{"formula": "LiHfPtGa", "sg": "F4̄3m", "xc": "r²SCAN", "net magnetization [Bohr magnetons per atom]": 0.00}
{"formula": "RuAl₂Si", "sg": "R3̄m", "xc": "r²SCAN", "net magnetization [Bohr magnetons per atom]": 0.00}
{"formula": "YMo₄N₅", "sg": "Pmc2₁", "xc": "r²SCAN", "net magnetization [Bohr magnetons per atom]": 0.00}
{"formula": "Co₂Pd₄P", "sg": "P4/mmm", "xc": "r²SCAN", "net magnetization [Bohr magnetons per atom]": 0.00}
{"formula": "PtC (platinum carbide)", "sg": "F4̄3m", "xc": "r2SCAN+rVV10", "net magnetization [Bohr magnetons per atom]": 0.00}
{"formula": "GaTi₃O₆", "sg": "Pmma", "xc": "r2SCAN+U", "net magnetization [Bohr magnetons per atom]": 0.00}
{"formula": "Mg2(SO4)S", "sg": "Pna21", "xc": "r²SCAN", "net magnetization [Bohr magnetons per atom]": 0.00}
{"formula": "Ba₂Sm₂Mn₄O₁₁", "sg": "P2", "xc": "r²SCAN", "remark": "4f moments left out", "net magnetization [Bohr magnetons per atom]": 0.84}
{"formula": "YRhO₃", "sg": "Pnma", "xc": "r2SCAN+rVV10", "net magnetization [Bohr magnetons per atom]": 0.00}
{"formula": "MnGeTeO₆", "sg": "P321", "xc": "HSE06+D3", "net magnetization [Bohr magnetons per atom]": 0.00}
{"formula": "Zn₂MoO₅", "sg": "P2₁2₁2₁", "xc": "r²SCAN", "net magnetization [Bohr magnetons per atom]": 0.00}
{"formula": "BPF₆", "sg": "Cm", "xc": "r2SCAN+rVV10", "net magnetization [Bohr magnetons per atom]": 0.00}